reaction SiF* + H* → HF* + Si* on Ni/Si-terminated NiSi(010) (axes b < a < c) / r²SCAN+rVV10//rev-vdW-DF2 (remark: not checked against measurements) / reaction energy (each species adsorbed separately) 2.03 eV
CH₃NCH₂* → CH₃NCH* + H* on Si-terminated TiSi(210) (b < c < a) / RPBE//rev-vdW-DF2 / activation barrier from the adsorbed reactant 0.79 eV / energy of the transition state relative to the gas-phase reactant 0.14 eV
vacuum-separated HfO₂ (001) slab containing 6 cation planes and constructed from the non-centrosymmetric orthorhombic structure (space group Pca2_1), polar axis c, with 1 × (O replaced by N on the positive face and O replaced by F on the negative face) per 26 Å² cell / LDA on r²SCAN+rVV10 geometries (remark: not checked against measurements) / surface energy (mean of both faces, relative to the crystal and free HF and NH3 and H2O at 0 K) 2.5 J/m2 / energy relative to the bulk monoclinic (P21/c) phase and free HF and NH3 and H2O at 0 K 721.2 meV per cation / energy of the crystal that it was cut from relative to the bulk monoclinic (P21/c) phase 48.6 meV per cation / vacuum level at the polarization's positive face minus that at its negative face -0.36 eV
amorphous oxide with a metal composition of In:Ga:Zn = 1:1:2, O atom (bonded to 1 In, 1 Ga and 2 Zn; 3.58 Å from the defect) at interstitial H (charge -1; as H on metal; nearest metals Ga at 1.7 Å, In at 1.9 Å, Zn at 2.7 Å, In at 3.1 Å and Zn at 3.2 Å) / LAK on r²SCAN geometries (remark: such values missed their lab check; a learned potential made the glass; usually not the lowest form at this charge) / quadrupole coupling C_Q of ¹⁷O 2.61 MHz
polar orthorhombic (Pca21) Hf0.5Zr0.5O2 with Ni on 6.25% of the cation sites and compensating vacancies on 3.12% of the O sites, stress-free, one quasi-random Hf15Zr15Ni2O62 cell / GGA-PBEsol / mean static permittivity (at fixed strain) 24.0 / static permittivity along the long axis a (at fixed strain) 20.9 / static permittivity along b (at fixed strain) 25.2 / static permittivity along the polar axis c (at fixed strain) 26.0
sinoite (disilicon dinitride oxide), Niᵢ / DD-RSH-CAM (remark: a lower state may be missing; less sure for a partly filled d or f shell; the host's gap may be too wide; this method missed its lab check) / transition level above valence band (+2/+1) 3.29 eV / transition level below conduction band (+2/+1) 4.82 eV / transition level above valence band (+1/-1) 6.10 eV / transition level below conduction band (+1/-1) 2.01 eV / transition level above valence band (-1/-2) 7.24 eV / transition level below conduction band (-1/-2) 0.87 eV
Si(100)-2×1 fully covered by H–Si–Si–OH dimers with the same orientation along the row, reaction MoO2Cl2 → MoOCl2(H)* + O* (in which the surface's Si-Si bond parts, with what it took from the surface in brackets), 1.18 nm² cell, gas at 10 Pa / transition-state theory on HSE06-D3(BJ)//r²SCAN+rVV10 (remark: r2SCAN+rVV10 missed its lab check on sticking probabilities; other bonds change too; with estimated vibrations) / log10 of the net rate per site in s⁻¹, ignoring competing reactions (150 °C) -2.2 / log10 of the net rate per site in s⁻¹, ignoring competing reactions (250 °C) -2.1 / log10 of the net rate per site in s⁻¹, ignoring competing reactions (350 °C) -1.9 / log10 of the net rate per site in s⁻¹, ignoring competing reactions (450 °C) -1.8
clean ruthenium (0001) surface, reaction Ru(dmbd)(CO)3 → Ru(dmbd)(CO)2* + CO* (Ru(dmbd)(CO)3 = tricarbonyl(2,3-dimethylbutadiene)ruthenium) at a full inhibitor layer of aniline (bound by aniline → C6H6N* + ½ H2; 1.9 per nm²), 1.57 nm² cell / r²SCAN+rVV10 / Bader charge of the reacting C atom at the transition state 0.43 e
4H-carborundum (P6₃mc, No. 186), Cᵢ–Hᵢ complex, 4H polytype, charge 0, Cs symmetry, local vibrational mode: the 6th highest of 7 / r2SCAN meta-GGA (remark: may lie within the host's longitudinal optical band) / angle of the motion from the c axis (for the defect's C) 90 degrees
InGaZnO₄ (amorphous, quench rate = 270 K/ps), O atom (bonded to 2 In, 1 Ga and 1 Zn; 2.89 Å from the defect) at an O vacancy holding one H (charge +1; as H on metal; the missing O was bonded to 2 In, 1 Ga and 1 Zn; nearest metals In at 2.0 Å, Zn at 2.2 Å, In at 2.8 Å, Ga at 3.3 Å and Ga at 3.5 Å) / HSE06 on r²SCAN geometries (remark: such values missed their lab check; a learned potential made the glass; includes a lasting rearrangement of the glass; the sign means little, as η is near 1) / quadrupole coupling C_Q of ¹⁷O 3.02 MHz
α-cristobalite SiO2(101) with 4.9 single silanols per nm², O atom (in C4H12NO3Si; bonded to H and O; donating an H bond to O) of the adsorbed product of the step O-SiMe2(NMe2)* + O3 → O-SiMe(NMe2)(CH2-OOOH)* (earlier: SiMe2(NMe2)2 binds at O-H and loses NMe2 as HNMe2), coverage 0.61 per nm² / HSE06 ΔSCF on r²SCAN+rVV10 geometries (remark: its lab check passed, but had no case like this; the product may have lower forms; less sure, as electrons probably drifted into a level that the hole pulls down) / core-level O 1s binding energy (from the vacuum level of the adsorbate-free surface, calibrated to one measured line) 539.66 eV / core-level O 1s binding-energy shift (relative to the substrate's own line) 1.70 eV
gas-phase reaction SiCl4(SMe2) → SiCl4 + Me2S / ωB97M(2)//PBE0-D3(BJ) (remark: not checked against measurements; a ligand is only loosely held) / bond dissociation enthalpy at 298 K 9.8 kJ/mol
nickel monoaluminide (Pm3̄m, No. 221), Cu_Ni, rich limits set by the pure elements or spontaneous vacancies, ignoring other compounds / optB86b-vdW on r²SCAN geometries (remark: not checked against measurements) / solution energy (Ni-rich, Cu from bulk Cu) 0.80 eV / solution energy (Al-rich, Cu from bulk Cu) -0.26 eV
a-Al₂O₃ (7.2 OH/nm²), reaction [C4H12NSi]* + Mo(C6H6)2 → [C4H12NSi]Mo(C6H6)* + C6H6 at a full inhibitor layer of bis(dimethylamino)dimethylsilane (bound by SiMe2(NMe2)2 + H* → SiC4H12N* + C2H7N; 1.8 per nm²), less one molecule per cell,, 1.11 nm² cell / HSE06-D3(BJ)//r²SCAN+rVV10 (remark: not checked against measurements; a structure isn't fully relaxed; an unconfirmed saddle; one patch of a glass that a learned potential made; the slab has a lower form) / transition-state energy (relative to the separated reactants) 2.13 eV
the reaction SiH4* → SiH3* + H* on Ir(111) precovered with 7.8 Si per nm², 1.03 nm² cell / harmonic transition-state theory on RPBE//rev-vdW-DF2 / log10 of the backward rate constant in s⁻¹ (300 °C, per site at unit coverages) 1.3 / log10 of the reaction probability per collision from the gas (300 °C) -6.5
m-zirconium oxide, Te_O, charge 0, on the O site with 3 Zr at 2.05 to 2.16 Å, atom: O with 4 Zr at 2.05 to 2.28 Å, 4.4 Å from the defect / HSE06 ΔSCF on r²SCAN geometries (remark: such values missed their lab check) / core-level O 1s binding-energy shift (relative to the same site in the perfect crystal) 0.37 eV / core-level O 1s binding-energy shift (relative to the mean over O's sites in the perfect crystal) 0.62 eV
gaseous Cu(vtms)⁺, singlet, rearranged, cation of: (vinyltrimethylsilane)copper / ωB97X-D3(BJ) / shortest Cu-C distance 2.086 Å
AlN(101̄0), bare before modification, with each of 2.2 N per nm² replaced by 3 Br, reaction N(surface) + 3/2 Br2(g) → 3 Br(surface) + 1/2 N2(g), 0.93 nm² cell / HSE06//r²SCAN+rVV10 (remark: not checked against measurements) / mean reaction energy (from zero up to this coverage) -4.88 eV
clean C54-TiSi₂(001), MoF6 adsorbed, 1.57 nm² cell / r²SCAN+rVV10 (remark: not checked against measurements; a lower, reacted state exists; includes a rearrangement of the surface; the adsorbed molecule has a nearly broken bond; the slab has a lower form) / molecular adsorption energy (negative if bound) -4.51 eV
amorphous InZnO_x (In/Zn = 1/3), Zn atom (bonded to 4 O; 3.97 Å from the defect) at interstitial H (charge +1; as a hydroxyl; nearest metals Zn at 2.2 Å, Zn at 2.3 Å, In at 2.7 Å, In at 2.8 Å and Zn at 2.9 Å) / LAK on r²SCAN geometries (remark: such values missed their lab check; a learned potential made the glass) / quadrupole coupling C_Q of ⁶⁷Zn -14.4 MHz
In/Ta co-doped tetragonal HfO₂ (P42/nmc) with 3.12% In and 3.12% Ta on the cation sites, stress-free, one quasi-random Hf30InTaO64 cell / r²SCAN+rVV10 (remark: not checked against measurements; the cell is held, and may deform if free) / mean optical permittivity 4.77
H-loss step CH₃CNCH₃* → CH₃NCCH₂* + H* on the ScSi(010) slab (Sc/Si-terminated, bulk cell edges c < a < b) / rev-vdW-DF2 (remark: not checked against measurements; the program warned about an electronic state) / reaction energy (each species adsorbed separately) -0.31 eV
CF3COOH adsorbed on bare monoclinic WO3(001), coverage 0.92 per nm², intact / RPBE-D3//r²SCAN+rVV10 (remark: not checked against measurements) / adsorption energy (negative if bound) -0.67 eV
gaseous ICl3, name: iodine trichloride / binary-encounter-Bethe (BEB) theory on Hartree-Fock orbitals with an ωB97M-V threshold (remark: not checked against measurements) / electron-impact ionization rate coefficient (Maxwellian electrons, kT = 2 eV) 2.7e-16 m³/s / electron-impact ionization rate coefficient (Maxwellian electrons, kT = 3 eV) 2.5e-15 m³/s / electron-impact ionization rate coefficient (Maxwellian electrons, kT = 5 eV) 1.8e-14 m³/s / electron-impact ionization rate coefficient (Maxwellian electrons, kT = 10 eV) 9.7e-14 m³/s
β-trisilicon tetranitride (P6₃/m, No. 176), Er_Si, charge -1, no free-carrier scattering, 1e20 defects/cm³, averaged over directions / PBEsol (partly with r²SCAN force constants) + T-matrix and Boltzmann transport (remark: the same calculation in r2SCAN missed its lab check on dopants that give free carriers; the defect's scattering is probably a little low; this method makes the pure crystal's conductivity far too high) / lattice thermal conductivity at 300 K (free paths limited by boundaries to 20 nm) 14.8 W/(m K) / lattice thermal conductivity at 300 K (free paths limited by boundaries to 100 nm) 23.8 W/(m K) / lattice thermal conductivity at 300 K (free paths limited by boundaries to 1000 nm) 31.1 W/(m K)
bare Pt(111), reaction AcOH → OAc* + H* (by O-H scission; AcOH = acetic acid), 1.07 nm² cell / rev-vdW-DF2//r²SCAN+rVV10 (remark: not checked against measurements; its electronic state is in doubt) / reaction energy (from the separated reactants to the adsorbed products) -0.61 eV
bare Mo(110), ordered monolayer of the carboxylic acid C5H10O2 (R-COOH → RCOO* + ½ H2, R = butyl), 3.58 molecules per nm², 1 per cell / r²SCAN+rVV10 on rev-vdW-DF2 geometries (remark: not checked against measurements) / work function of the uncoated surface 4.76 eV
vacuum-separated Hf₀.₅Zr₀.₅O₂ (011) slab containing 8 cation planes and constructed from the non-centrosymmetric orthorhombic structure (space group Pca2_1), polar axis c, Hf and Zr in alternate planes, at -1.5% biaxial strain, with 1 × (OH⁻ added on the positive face and H⁺ added on the negative face) per 36 Å² cell / r²SCAN+rVV10 (remark: not checked against measurements) / mean bond length in cation layer 7 (counted from the polarization's positive face) 2.135 Å / mean bond length in cation layer 8 (counted from the polarization's positive face) 2.082 Å
wolfram (Im3̄m, No. 229), in biaxial tension in (111), equal strains in the plane, free along its normal / r2SCAN meta-GGA (remark: past the first instability in r2SCAN) / strain normal to the plane (at 12% biaxial strain) -5.9 % / strain normal to the plane (at 14% biaxial strain) -6.5 % / strain normal to the plane (at 16% biaxial strain) -7.1 % / strain normal to the plane (at 18% biaxial strain) -7.7 % / strain normal to the plane (at 20% biaxial strain) -8.3 % / strain normal to the plane (at 22% biaxial strain) -8.9 %
amorphous oxide with a metal composition of In:Ga:Zn = 1:3:6, Zn atom (bonded to 5 O; 3.71 Å from the defect) at an O vacancy holding one H (charge -1; as H on metal; the missing O was bonded to 1 Ga and 2 Zn; nearest metals Ga at 1.5 Å, Zn at 1.7 Å, Zn at 1.8 Å, Zn at 2.7 Å and Ga at 3.3 Å) / LAK on r²SCAN geometries (remark: such values missed their lab check; a learned potential made the glass; metals trap two of the electrons, and in HSE06 such forms are almost never as stable as charge +1) / quadrupole coupling C_Q of ⁶⁷Zn -6.3 MHz
gas-phase reaction cyclo[CH2CH2CH2CH2CH2CH2CHCH] → cyclo[CH2CH2CH2CH2CHCHCHCH] + H2 / RPBE//PBE0-D3(BJ) (remark: not checked against measurements) / reaction enthalpy at 298 K 67.9 kJ/mol
isolated system of one neutral chromium atom and one neutral yttrium atom, lowest electronic state found, head-on collision, by centre-of-mass energy / scalar-relativistic ωB97M-V (remark: not checked against measurements) / distance of closest approach (at 1000 eV) 0.578 Å / distance of closest approach (at 3000 eV) 0.3987 Å